DFT results

DFT (PBEsol) predicts that the (10$\bar{1}$0) C14 Laves phase TaCo$_2$ surface (8.1 Å film) has an electronic density of states near the Fermi level (within about 0.2 eV) of 1.408 states/eV per atom.

DFT (PBEsol) predicts that CoCuSi$_4$ in R$\bar{3}$m has a lattice parameter a of 3.856 Å, a c lattice constant of 18.80 Å, a ρ of 4.831 g cm⁻³, a mean distance to the closest neighbouring atom of 2.312 Å and a minimum atomic pair distance r$_{min}$ of 2.274 Å.

r2SCAN meta-GGA gives the (100) C38-type manganese aluminum germanide surface (9.6 Å film) a net magnetization of 0.89 μ_B/atom.

revPBE gives HfSi$_3$O$_8$ in C2 a computed band-gap energy of 5.38 eV.